Computed values

Calculations on Zn7CuO8 (P4/mmm, no. 123) (-2% biaxial strain in the (110) plane) with SevenNet-l3i5 (machine-learned potential) yield an energy relative to the unstrained cell of 6.465 meV/atom and a mean in-plane stress, positive in tension of -5.140 GPa. With PBEsol, we obtain for Pt6GaGe (I-42m, no. 121) (+1.6% biaxial strain in the (001) plane) a volume of 15.0 Å³ per atom. Calculations on Sr2NiSeO6 (I4/m, no. 87) (on the lattice of Sr2NiTeO6) with r2SCAN yield a mean distance to the nearest neighbour of 2.029 Å and a mean distance from the Se site to its 6 nearest neighbours of 1.844 Å. With MACE-MPA-0 (machine-learned potential), we obtain for Ru2Ir4CoCu (C222) a volume of 13.6 Å³ per atom.